We ran harmonic transition-state theory on r²SCAN+rVV10//rev-vdW-DF2 on SiBrI₃* → SiI₃* + Br* on the Si/Ti-terminated C54-TiSi₂(131) surface (lattice parameters a < b < c) (remark: the same calculation in rev-vdW-DF2 missed its lab check on barriers; it probably has a faster way to split; only an estimate, as no saddle converged; a reactant or product has no intact minimum) and found that its base-10 logarithm of the per-site reverse rate constant in s⁻¹ at 300 °C and unit coverages is -0.9. When gaseous AlMe2Cl (name: chlorodimethylaluminium (DMAC)) is calculated with binary-encounter-Bethe (BEB) theory on G0W0 levels//ωB97X-D3(BJ) (remark: not checked against measurements), the 12 eV total electron ionisation (EI) cross-section is 0.232 Å², the 15 eV total electron ionisation (EI) cross-section is 1.77 Å², the 20 eV total electron ionisation (EI) cross-section is 5.11 Å², the 30 eV total electron ionisation (EI) cross-section is 9.42 Å², the 50 eV total electron ionisation (EI) cross-section is 12.5 Å² and the 70 eV total electron ionisation (EI) cross-section is 13.0 Å².